Crystal & Space group & Case & Theory & Result \\
\hline
V2RhNi8 & C2/m & - & PBEsol & density of states within about 0.4 eV of the Fermi energy 1.177 states/eV per atom \\
Au$_2$CdGeTe$_4$ & Pmm2 & - & HSE06 & density of states within about 0.4 eV of the Fermi energy 0.178 states/eV per atom \\
ordered VS$_{0.8}$Se$_{1.2}$ & P3m1 & -1.2% uniaxial strain along [1-100] & HSE06+D3(BJ) & density of states within about 0.4 eV of the Fermi energy 0.416 states/eV per atom \\
AgGe2Te3 & C2/m & Immm order & HSE06 & density of states within about 0.4 eV of the Fermi energy 0.349 states/eV per atom \\
Pb$_4$Ge$_7$C$_5$ & Pm & - & optB86b-vdW & density of states within about 0.4 eV of the Fermi energy 0.286 states/eV per atom \\
pyrite-type PdSe$_2$ & - & at 2 GPa & HSE06 & density of states within about 0.4 eV of the Fermi energy 0.459 states/eV per atom \\
Al$_3$B$_3$Sb$_4$As$_2$ & P3m1 & -2.4% biaxial strain in the (0001) plane & PBEsol & density of states within about 0.4 eV of the Fermi energy 0.183 states/eV per atom; strain energy per atom 7.513 meV atom⁻¹; direction-averaged in-plane stress σ$_{ip}$ (positive for tension) -2.767 GPa \\
TaPt$_3$ & Pmmn & on the lattice of TaAu3 & PBEsol+SOC & density of states within about 0.4 eV of the Fermi energy 0.628 states/eV per atom \\
GeAs$_2$S$_2$Te$_2$ & Pmm2 & on the lattice of GeSb2S2Te2 & r2SCAN & density of states within about 0.4 eV of the Fermi energy 0.278 states/eV per atom \\
Ti$_9$Al$_3$C$_2$N & P-3m1 & -3.6% biaxial strain in the (10-10) plane & LDA & density of states within about 0.4 eV of the Fermi energy 0.715 states/eV per atom \\
TaW$_3$S$_7$Te & P3m1 & +1.5% uniaxial strain along [11-20] & r²SCAN+D3(BJ) & density of states within about 0.4 eV of the Fermi energy 0.197 states/eV per atom; strain energy per atom 2.709 meV atom⁻¹; axial stress under uniaxial loading (tensile positive) 3.008 GPa \\
Ni2Cu4Al9 & P-3m1 & - & MS-PBEl & density of states within about 0.4 eV of the Fermi energy 0.232 states/eV per atom \\
FeAu$_2$In & Pmmm & - & PBEsol & density of states within about 0.4 eV of the Fermi energy 0.714 states/eV per atom; maximum spin magnetic moment on a single atom 2.665 μ_B \\
BaLa$_5$S$_8$ & I-4 & - & HSE06 & density of states within about 0.4 eV of the Fermi energy 0.476 states/eV per atom; G$_{VRH}$ 24.12 GPa; Hill Young's modulus E$_H$ 65.08 GPa; elastic constant C$_{11}$ 100.7 GPa; elastic constant C$_{12}$ 62.26 GPa; elastic constant C$_{13}$ 51.43 GPa \\
Ru6In5Sn & Cmmm & - & WC & density of states within about 0.4 eV of the Fermi energy 0.998 states/eV per atom \\
TaTiIr$_{10}$ & Pmmm & -1% biaxial strain in the (001) plane & MS-B86bl & density of states within about 0.4 eV of the Fermi energy 0.737 states/eV per atom \\